First-principles data

Compound & Symmetry & System & Method & Remark & Result \\
\hline
tetragonal TaRu2Rh & P4/mmm & Ta_Rh (q = 0) center, 32 atoms/cell & r2SCAN meta-GGA & - & average nearest-neighbor outward relaxation at the defect site 0.034 Å; maximum host-atom displacement 0.135 Å \\
LaTaO4 & Cmc21 & - & HSE06 hybrid DFT & - & theoretical largest eigenvalue gap in the neighborhood of the Fermi level 5.054 eV; theoretical HOMO-LUMO gap 5.054 eV \\
tetragonal VMn5Ga4 & P4/mmm & (110) surface plane, film 8.0 angstroms in thickness & WC & doubtful & E_vac − EF 4.59 eV \\
In2Ga5Sb7 & P1 & neutral Li interstitial, 28-atom cell & r2SCAN meta-GGA & - & maximum host-atom displacement 0.152 Å \\
cubic ordered Cu2Zn0.5Cd0.5O4 & F-43m & - & GGA-PBEsol & - & total magnetic moment per atom 0.46 μ_B/atom \\
cubic KRbLiHgF6 & F-43m & - & SevenNet-0 (machine-learned potential) & - & G_Hill 13.76 GPa; VRH Young's modulus 36.53 GPa; max. Γ phonon freq. (computed cell) 376.9 cm-1; Poisson's ratio (Hill) 0.327; longitudinal sound speed in the polycrystalline material 3.379 km/s; vt (polycrystal) 1.712 km/s \\
YAg2GaAl & P4/nmm & (100) surface, 8.3 Å film & optB88-vdW & - & theoretical band gap Eg 0.00 eV \\
Mg2SeI2 & P-3m1 & - & DFT-LDA & - & hole effective mass (harmonic mean over directions) 0.495 m₀ \\
TiNb4 & C2/m & (001) surface, 8.3 Å film & PET-OMAD-S (machine-learned potential) & - & surface energy γ 2.40 J/m2 \\
orthorhombic CrRu2Pt3 & Amm2 & - & GGA-PBEsol & - & DOS near EF (about ±0.4 eV) 1.066 states/eV per atom; mixing enthalpy with respect to P-62m CrRu5 and P-62m CrPt5 -15.86 meV/atom \\
Li2HfCl6 & - & 2D slab & rMS-RPBEl & - & ionization potential (IP) 8.22 eV \\
Ti3Ru4Al & Pmmm & neutral Ti vacancy (14-fold site), 32-atom cell, from the pure elements & r2SCAN meta-GGA & - & defect formation enthalpy ΔHf 5.14 eV \\